Compound	Space group	Case	Functional	Remark	Result
C7H5P	Pc	under 0.5 GPa	HISS	-	computed Eg (direct) 4.256 eV
Sc12AlSn3	P4/mmm	-	BEEF-vdW	-	heat of formation -0.36 eV atom⁻¹
Sn4S3Te	C2/m	-	DFT-PBEsol	-	mean atomic volume 25.3 Å^3/atom
Al5Lu6Zn	Cmmm	-	DFT-PBEsol	-	computed Eg 0.00 eV
Sc2GaF9	P-3m1	-1.2% uniaxial strain along [0001]	GLLB-SC	-	electron effective mass m* 1.04 m₀
infinite-layer NiO2Sr	-	-	DFT-PBEsol	-	aggregate compressional wave velocity VP 6.206 km s⁻¹; transverse elastic wave velocity in the polycrystal 3.513 km s⁻¹; θD from the mean sound velocity 500.0 K
Cu2IrMo4Rh	P4/mmm	(001)-plane biaxial strain: -3%	GAM	-	DOS within ~0.2 eV of EF 1.093 states/eV per atom; E_strain 32.00 meV per atom; mean in-plane stress (negative in compression) -12.80 GPa
Ti3Co5Al2	P4/mmm	-	DFT (r2SCAN)	-	cell length a 2.935 Å; lattice parameter c 14.59 Å; mass per unit volume 6.503 g/cm³; average nearest-neighbour interatomic distance 2.528 Å
Fe3Ni7	C2/m	(001)-plane biaxial strain: +1.5%	DFT (r2SCAN)	-	mean atomic volume 11.1 Å^3/atom
ReS3Se3V2	Cm	-	SOGGA	-	DOS within ~0.2 eV of EF 0.326 states/eV per atom; spin polarization near EF -32.36 %; largest on-site spin moment 0.451 Bohr magnetons
Ba2CdO3	I4/mmm	-	DFT (r2SCAN)	doubtful: two programs disagree under PBEsol	heat of formation -2.22 eV atom⁻¹
SSbSc4Te3	Cm	-	hybrid DFT (HSE06)	-	computed Eg 0.00 eV
NaGaTe2	R-3m	-	DFT-PBEsol	-	reflectance at 589 nm 40.89 %; real refractive index (589 nm) 4.042; extinction coefficient at 589 nm 1.390; real refractive index (193 nm) 1.059; extinction coefficient at 193 nm 2.147
AlTaNi2	P4/mmm	-	RPA@r2SCAN	-	heat of formation -0.40 eV atom⁻¹
CGa2GeNb4	P-3m1	-	DFT (r2SCAN)	-	DOS within ~0.2 eV of EF 0.512 states/eV per atom
AsSbZn	P3m1	(0001)-plane biaxial strain: -3%	DFT (r2SCAN)	-	cell length a 3.759 Å; lattice parameter c 5.120 Å; mass per unit volume 6.944 g/cm³; average nearest-neighbour interatomic distance 2.679 Å; shortest Sb–neighbor distance in the first coordination shell 2.804 Å; distance from antimony to the furthest atom in its first coordination sphere 2.873 Å
Cr3NiP4	Cm	-	PET-OMat-S (machine-learned potential)	-	transverse elastic wave velocity in the polycrystal 4.116 km s⁻¹; θD from the mean sound velocity 586.3 K
Mg6Pd8PbAs	P2/m	-	PET-OMAD-S (machine-learned potential)	-	mean atomic volume 16.0 Å^3/atom
Al2Hf2O7	C2/m	-	DFT (r2SCAN)	-	mean atomic volume 12.3 Å^3/atom
FePd3Pt4	P4/mmm	using the Mn3FePt4 cell parameters	DFT (r2SCAN)	-	DOS within ~0.2 eV of EF 1.123 states/eV per atom; spin polarization near EF -10.58 %; largest on-site spin moment 3.421 Bohr magnetons
Ca2CuO8PbSi2	P-3m1	using the BaCa2CuSi2O8 cell parameters	revTPSS	-	magnetic moment per atom 0.07 Bohr magnetons per atom
Hf2NiSi2	C2/m	-	SOGGA11	-	mean atomic volume 16.3 Å^3/atom
ordered Rb0.8K0.2H	R-3m	-	SevenNet-0 (machine-learned potential)	without LO-TO splitting	highest phonon wavenumber at q = 0 (without LO–TO splitting) 580 cm⁻¹
ordered Mg0.5Cd0.25Zn0.25S	Cm	under 6 GPa	DFT (r2SCAN)	-	mean atomic volume 20.7 Å^3/atom